Calculated properties

compound & symmetry & case & theory & result \\
\hline
CaNi3ZnAl & P2/m & -0.5% uniaxial strain along [100] & PBEsol & volume 14.5 A^3/atom \\
orthorhombic MoHf2 & Cmcm, orthorhombic & - & vdW-DF3-opt2 & density of electronic states g(E) within roughly 0.2 eV on either side of the Fermi level 1.115 states/eV per atom \\